First-principles data

YbNi (No. 62) by DFT-r2SCAN -> per-atom electron population of the occupied Yb(5d) states 1.9, DOS-weighted average of E − E_F over occupied Yb 5d states -2.17 eV, per-atom electron population of the occupied Yb(4f) states 13.6, DOS-weighted average of E − E_F over occupied Yb 4f states -0.64 eV, per-atom electron population of the occupied Ni(3d) states 8.9, DOS-weighted average of E − E_F over occupied Ni 3d states -1.72 eV
Ba5ZrN4F2 (Amm2) by DFT-r2SCAN -> per-atom electron population of the occupied F(2p) states 5.7, mean energy of the filled fluorine 2p states measured from the valence band edge -6.00 eV
La₃PtAl₃Ge₂ (No. 189) by DFT-r2SCAN -> per-atom electron population of the occupied Al(3p) states 2.0, DOS-weighted average of E − E_F over occupied Al 3p states -3.19 eV, per-atom electron population of the occupied Ge(4s) states 1.3, DOS-weighted average of E − E_F over occupied Ge 4s states -8.47 eV, per-atom electron population of the occupied Ge(4p) states 2.8, DOS-weighted average of E − E_F over occupied Ge 4p states -2.36 eV
Sn₃Sb₄ (No. 166) by r2SCAN+rVV10 -> per-atom electron population of the occupied Sn(5s) states 1.7, DOS-weighted average of E − E_F over occupied Sn 5s states -6.88 eV, per-atom electron population of the occupied Sn(5p) states 2.3, DOS-weighted average of E − E_F over occupied Sn 5p states -3.55 eV, per-atom electron population of the occupied Sb(5s) states 1.7, DOS-weighted average of E − E_F over occupied Sb 5s states -9.45 eV
Zr₂PdPt (No. 31) by DFT-r2SCAN -> per-atom electron population of the occupied Zr(4d) states 2.9, DOS-weighted average of E − E_F over occupied Zr 4d states -2.54 eV, per-atom electron population of the occupied Pd(4d) states 9.2, DOS-weighted average of E − E_F over occupied Pd 4d states -3.97 eV, per-atom electron population of the occupied Pt(5d) states 8.8, DOS-weighted average of E − E_F over occupied Pt 5d states -4.21 eV
EuAu2Ge2 (I4/mmm) by DFT-r2SCAN -> per-atom electron population of the occupied Eu(5d) states 1.7, DOS-weighted average of E − E_F over occupied Eu 5d states -3.50 eV, per-atom electron population of the occupied Eu(4f) states 6.8, DOS-weighted average of E − E_F over occupied Eu 4f states -0.36 eV, per-atom electron population of the occupied Au(5d) states 9.6, DOS-weighted average of E − E_F over occupied Au 5d states -5.09 eV
Y₇Ru₆Sn₂₃ (No. 164) by DFT-r2SCAN -> per-atom electron population of the occupied Y(4d) states 2.2, DOS-weighted average of E − E_F over occupied Y 4d states -2.22 eV, per-atom electron population of the occupied Ru(4d) states 7.6, DOS-weighted average of E − E_F over occupied Ru 4d states -1.96 eV, per-atom electron population of the occupied Sn(5s) states 1.4, DOS-weighted average of E − E_F over occupied Sn 5s states -7.04 eV
Ag₂Br₃ (No. 12) by r2SCAN+rVV10 -> per-atom electron population of the occupied Ag(4d) states 9.8, DOS-weighted average of E − E_F over occupied Ag 4d states -3.05 eV, per-atom electron population of the occupied Br(4p) states 5.4, DOS-weighted average of E − E_F over occupied Br 4p states -2.56 eV
YSc6Mg (P-6m2) by DFT-r2SCAN -> per-atom electron population of the occupied Y(4d) states 2.4, DOS-weighted average of E − E_F over occupied Y 4d states -1.05 eV, per-atom electron population of the occupied Sc(3d) states 1.9, DOS-weighted average of E − E_F over occupied Sc 3d states -0.84 eV
EuPdAt₄O₁₂ (No. 5) by DFT-r2SCAN -> per-atom electron population of the occupied At(6p) states 2.1, DOS-weighted average of E − E_F over occupied At 6p states -7.77 eV, per-atom electron population of the occupied O(2p) states 4.9, DOS-weighted average of E − E_F over occupied O 2p states -5.21 eV
YPd₃Ga₂ (No. 191) by DFT-r2SCAN -> per-atom electron population of the occupied Ga(4p) states 2.2, DOS-weighted average of E − E_F over occupied Ga 4p states -3.60 eV
C₆H₈FeN₁₀O₂S₂ (No. 15) by r2SCAN+rVV10 -> per-atom electron population of the occupied Fe(3d) states 6.0, DOS-weighted average of E − E_F over occupied Fe 3d states -4.21 eV, per-atom electron population of the occupied C(2p) states 2.1, DOS-weighted average of E − E_F over occupied C 2p states -6.45 eV, per-atom electron population of the occupied O(2p) states 5.1, DOS-weighted average of E − E_F over occupied O 2p states -6.51 eV
LiBe₄P₃ (No. 166) by DFT-r2SCAN -> per-atom electron population of the occupied P(3p) states 3.8, mean energy of the filled phosphorus 3p states measured from the valence band edge -3.34 eV
TlScF₄ (No. 15) by DFT-r2SCAN -> per-atom electron population of the occupied F(2p) states 5.6, mean energy of the filled fluorine 2p states measured from the valence band edge -3.16 eV
Y₃Ni₆Zn₅ (No. 71) by DFT-r2SCAN -> per-atom electron population of the occupied Y(4d) states 2.5, DOS-weighted average of E − E_F over occupied Y 4d states -2.55 eV, per-atom electron population of the occupied Ni(3d) states 9.0, DOS-weighted average of E − E_F over occupied Ni 3d states -1.82 eV, per-atom electron population of the occupied Zn(3d) states 9.9, DOS-weighted average of E − E_F over occupied Zn 3d states -7.31 eV
ScZn2Si2 (C2/m) by DFT-r2SCAN -> per-atom electron population of the occupied Sc(3d) states 2.0, DOS-weighted average of E − E_F over occupied Sc 3d states -2.32 eV, per-atom electron population of the occupied Zn(3d) states 9.9, DOS-weighted average of E − E_F over occupied Zn 3d states -7.99 eV, per-atom electron population of the occupied Si(3p) states 3.6, DOS-weighted average of E − E_F over occupied Si 3p states -3.60 eV
Mg₁₅Al (No. 187) by DFT-r2SCAN -> per-atom electron population of the occupied Al(3p) states 3.6, DOS-weighted average of E − E_F over occupied Al 3p states -2.64 eV
SrZn₂ (No. 191) by DFT-r2SCAN -> per-atom electron population of the occupied Zn(3d) states 10, DOS-weighted average of E − E_F over occupied Zn 3d states -7.35 eV
NaTiSe₄ (No. 14) by DFT-r2SCAN -> per-atom electron population of the occupied Ti(3d) states 2.7, mean energy of the filled titanium 3d states measured from the valence band edge -2.15 eV, per-atom electron population of the occupied Se(4p) states 4.4, mean energy of the filled selenium 4p states measured from the valence band edge -2.51 eV
Sc₃RuIn₃Sn₂ (No. 189) by DFT-r2SCAN -> per-atom electron population of the occupied Sc(3d) states 1.8, DOS-weighted average of E − E_F over occupied Sc 3d states -1.77 eV, per-atom electron population of the occupied Ru(4d) states 7.5, DOS-weighted average of E − E_F over occupied Ru 4d states -1.82 eV, per-atom electron population of the occupied In(5s) states 1.1, DOS-weighted average of E − E_F over occupied In 5s states -6.20 eV
Nb₂CTeSe (No. 156) by r2SCAN+rVV10 -> per-atom electron population of the occupied Nb(4d) states 4.1, per-atom electron population of the occupied C(2p) states 3.2, DOS-weighted average of E − E_F over occupied C 2p states -4.44 eV, per-atom electron population of the occupied Te(5s) states 1.8, DOS-weighted average of E − E_F over occupied Te 5s states -11.50 eV, per-atom electron population of the occupied Te(5p) states 4.1
Ti₃Ir₅ (No. 65) by DFT-r2SCAN -> per-atom electron population of the occupied Ti(3d) states 2.8, DOS-weighted average of E − E_F over occupied Ti 3d states -3.01 eV, per-atom electron population of the occupied Ir(5d) states 7.9, DOS-weighted average of E − E_F over occupied Ir 5d states -3.52 eV
HfPtAl₅ (No. 123) by DFT-r2SCAN -> per-atom electron population of the occupied Hf(5d) states 3.5, DOS-weighted average of E − E_F over occupied Hf 5d states -2.97 eV, per-atom electron population of the occupied Pt(5d) states 9.0, DOS-weighted average of E − E_F over occupied Pt 5d states -5.34 eV, per-atom electron population of the occupied Al(3p) states 2.1, DOS-weighted average of E − E_F over occupied Al 3p states -4.31 eV
La2O2S (P63/mmc) by DFT-r2SCAN -> per-atom electron population of the occupied S(3p) states 4.7, mean energy of the filled sulfur 3p states measured from the valence band edge -0.93 eV
ZrTi₅Ru₆ (No. 71) by DFT-r2SCAN -> per-atom electron population of the occupied Zr(4d) states 3.0, DOS-weighted average of E − E_F over occupied Zr 4d states -3.22 eV, per-atom electron population of the occupied Ti(3d) states 2.7, DOS-weighted average of E − E_F over occupied Ti 3d states -2.74 eV, per-atom electron population of the occupied Ru(4d) states 7.4, DOS-weighted average of E − E_F over occupied Ru 4d states -3.03 eV
KCu₂IBr₂ (No. 11) by r2SCAN+rVV10 -> per-atom electron population of the occupied K(3p) states 6.0, mean energy of the filled potassium 3p states measured from the valence band edge -13.52 eV, per-atom electron population of the occupied Cu(3d) states 9.8, mean energy of the filled copper 3d states measured from the valence band edge -1.32 eV, per-atom electron population of the occupied I(5p) states 5.4, mean energy of the filled iodine 5p states measured from the valence band edge -3.32 eV
V₄AuAl₃ (No. 71) by DFT-r2SCAN -> per-atom electron population of the occupied V(3d) states 4.0, DOS-weighted average of E − E_F over occupied V 3d states -1.41 eV, per-atom electron population of the occupied Au(5d) states 9.5, DOS-weighted average of E − E_F over occupied Au 5d states -5.83 eV, per-atom electron population of the occupied Al(3p) states 2.4, DOS-weighted average of E − E_F over occupied Al 3p states -3.62 eV
CaLa₂Au₃ (No. 65) by DFT-r2SCAN -> per-atom electron population of the occupied La(5d) states 2.4, DOS-weighted average of E − E_F over occupied La 5d states -2.49 eV, per-atom electron population of the occupied La(4f) states 0.2, DOS-weighted average of E − E_F over occupied La 4f states -2.27 eV, per-atom electron population of the occupied Au(5d) states 9.6, DOS-weighted average of E − E_F over occupied Au 5d states -4.85 eV
LiLaOS (No. 129) by DFT-r2SCAN -> per-atom electron population of the occupied La(5d) states 1.3, mean energy of the filled lanthanum 5d states measured from the valence band edge -2.40 eV, per-atom electron population of the occupied La(4f) states 0.2, mean energy of the filled lanthanum 4f states measured from the valence band edge -1.54 eV, per-atom electron population of the occupied O(2p) states 4.7, mean energy of the filled oxygen 2p states measured from the valence band edge -2.05 eV
V₂CrPt₈ (No. 12) by DFT-r2SCAN -> per-atom electron population of the occupied V(3d) states 3.8, DOS-weighted average of E − E_F over occupied V 3d states -2.37 eV, per-atom electron population of the occupied Cr(3d) states 4.9, DOS-weighted average of E − E_F over occupied Cr 3d states -1.97 eV, per-atom electron population of the occupied Pt(5d) states 8.9, DOS-weighted average of E − E_F over occupied Pt 5d states -3.78 eV
La₈IrSe₄S₃ (No. 166) by r2SCAN+rVV10 -> per-atom electron population of the occupied La(5d) states 2.1, per-atom electron population of the occupied La(4f) states 0.2, DOS-weighted average of E − E_F over occupied La 4f states -2.54 eV, per-atom electron population of the occupied Ir(5d) states 7.9, DOS-weighted average of E − E_F over occupied Ir 5d states -2.74 eV, per-atom electron population of the occupied Se(4p) states 4.5
BiMnSe₃ (No. 11) by r2SCAN+rVV10 -> per-atom electron population of the occupied Bi(6s) states 2.0, DOS-weighted average of E − E_F over occupied Bi 6s states -10.79 eV, per-atom electron population of the occupied Bi(6p) states 2.3, per-atom electron population of the occupied Mn(3d) states 5.3, DOS-weighted average of E − E_F over occupied Mn 3d states -3.54 eV, per-atom electron population of the occupied Se(4p) states 4.6